First-principles data

| Crystal | Symmetry | Functional | Result |
|---|---|---|---|
| Au4GeBi | F-43m | DFT-r2SCAN | number of 5d electrons per gold atom in filled states 9.7; Au 5d-band center vs. E_F (occupied states) -4.21 eV; number of 4s electrons per germanium atom in filled states 1.9; Ge 4s-band center vs. E_F (occupied states) -7.58 eV; number of 4p electrons per germanium atom in filled states 2.4; Ge 4p-band center vs. E_F (occupied states) -2.99 eV |
| Ni3Rh13 | Amm2 | DFT-r2SCAN | calculated band-gap energy 0.00 eV |
| CaAl2I8 | C2/m | r²SCAN+rVV10 | G 4.6 GPa; modulus of elasticity in tension 11.7 GPa; Poisson ratio 0.28; mass density 4.01 g/cc; B 8.2 GPa; universal elastic anisotropy index 1.7 |
| Cs2NiP2S6 | P2_1/c | r²SCAN+rVV10 | pressure derivative of the band gap -23.0 meV/GPa; calculated band gap volume deformation potential 0.47 eV; calculated derivative of the smallest direct gap with respect to ln V 0.42 eV; d(log moment)/d(log volume) -0.01; B 20.4 GPa |
| L12 Mn3Sb | - | DFT-r2SCAN | reflectance at 450 nm 47 %; reflectance at 550 nm 45 %; reflectance at 633 nm 47 %; reflectance at 650 nm 47 % |
| Hf3CuSi3 | C2/m | DFT-r2SCAN | number of 5d electrons per hafnium atom in filled states 3.3; Hf 5d-band center vs. E_F (occupied states) -2.59 eV; number of 3d electrons per copper atom in filled states 9.6; Cu 3d-band center vs. E_F (occupied states) -4.30 eV; number of 3p electrons per silicon atom in filled states 3.0; Si 3p-band center vs. E_F (occupied states) -3.98 eV |
| NaCrSnSe4 | Pm | r²SCAN+rVV10 shifted to the HSE06 gap | calculated offset of the absorption onset above the band gap 0.67 eV; photon energy hν at the 10 per micron onset of direct absorption 2.36 eV; α at 589 nm (direct transitions only) 6.1 per μm; ideal PCE at 0.5 μm absorber thickness (direct transitions only) 15.3 % |
| YbAcS3 | Cmcm | DFT-r2SCAN | cell volume per atom 25.1 Å3/atom |
| Rb2InSb2 | C2/m | r²SCAN+rVV10 | main component V_zz of the EFG tensor at In 2.68 ×10²¹ V/m²; EFG asymmetry parameter η at the In site 0.85; In quadrupolar coupling constant C_Q (absolute value) 49.9 MHz; highest nuclear quadrupole resonance frequency of indium 7.81 MHz |
| NaIrAs | P4/nmm | DFT-r2SCAN | formation energy from the elements -0.43 eV atom⁻¹ |
| Rh3Se2 | C2/c | DFT-r2SCAN | reflectance at 450 nm 59 %; reflectance at 550 nm 58 %; reflectance at 633 nm 57 %; reflectance at 650 nm 57 % |
| ScPdAu4 | C2/m | DFT-r2SCAN | ħω_p (intraband, unscreened) 4.45 eV; unscreened plasma energy (minimum over polarisation directions) 4.28 eV; opaque-surface solar absorptance α_sol 42 %; T_lum (film thickness 10 nm) 26 %; hyperbolic window width 0.00 eV; average interband ε₂ between 800 and 2500 nm 36 |
| Cs2Pu3Br8 | C2/m | r²SCAN+rVV10 | total magnetic moment per atom 1.38 μB per atom |
| C10H18AuClCuN4O4 | C222_1 | DFT-HSE06 | calculated E_g (direct) 3.96 eV; calculated E_gap with SO coupling 3.95 eV |
| Ta5Co | Cmmm | DFT-r2SCAN | shortest Ta–Co bond length 2.69 Å; closest Ta–Ta contact distance 2.77 Å |
| Mg14HfNb | Amm2 | DFT-r2SCAN | total magnetic moment per atom 0.00 μB per atom |